DFT results

Task: estimate the HSE06@PBE result for ordered MgSe0.25Te0.75 [P3m1, #156].
Answer: theoretical energy gap 2.70 eV